First-principles data

Within optB88-vdW//rev-vdW-DF2, the reaction Ru(C2H5)* → Ru(CH3CH)* + H* on Ru(10-15) (remark: this method puts whole depositions too far uphill) is found to have a reaction energy with each species adsorbed separately of -0.26 eV.

Within r2SCAN+rVV10, the reaction Hf(NMe2)4 → C8H23HfN4* + H* (by C-H scission; Hf(NMe2)4 = tetrakis(dimethylamido)hafnium) at a full inhibitor layer of ethanol (bound by EtOH → C2H5O* + ½ H2; 5.9 per nm²) on bare Mo(110) (1.54 nm² cell) (remark: not checked against measurements) is found to have an energy change of reaction from isolated reactants to adsorbed products of 0.01 eV.

Within r2SCAN+rVV10, the reaction SbH3(g) → SbH2* + H* (dissociative adsorption) at neighbouring atoms of two dimers in one row (bare Si and bare Si) on Si(001)-(2×1):H surface, apart from the reacting sites (2.36 nm² cell) (remark: not checked against measurements) is found to have an energy change on going from the separated reactants to the product of -2.86 eV.

Within rev-vdW-DF2, the reaction Rh(acac)* + H* → Rh* + Hacac* on Rh(111) (Hacac: acetylacetone (enol), acac: acetylacetonate) (remark: this method puts whole depositions too far uphill) is found to have a reaction energy with each species adsorbed separately of 0.25 eV.

The reaction O-H* + SiCl4 → O-SiCl3* + HCl on methylated amorphous SiO₂ as a model for SiOCH, with 2.8 Si–CH₃ nm⁻² and 1.4 OH nm⁻² (1.45 nm² cell) was studied in optB88-vdW//r2SCAN+rVV10 (remark: not checked against measurements; one patch of a glass that a learned potential made; the slab may have a lower form), where its energy change of reaction from isolated reactants to adsorbed products equals -0.92 eV, its energy of the separated products relative to the separated reactants equals -0.60 eV and its energy of desorption of the volatile product equals 0.32 eV.

cyclo[CCH₂CH₂CHCCHCH₂CH](ads) + O(ads) → cyclo[CCCH₂CH₂CCHCH₂CH](ads) + OH(ads) on Ir(111) was studied in rev-vdW-DF2 (remark: not checked against measurements), where its reaction energy with each species adsorbed separately equals -0.04 eV.

Within optB88-vdW//r2SCAN+rVV10, the reaction Ru(dmbd)(CO)3 → Ru(dmbd)(CO)2* + CO* (Ru(dmbd)(CO)3 = tricarbonyl(2,3-dimethylbutadiene)ruthenium) on bare W(110) slab (1.13 nm² cell) (remark: not checked against measurements) is found to have an energy change of reaction from isolated reactants to adsorbed products of -4.57 eV.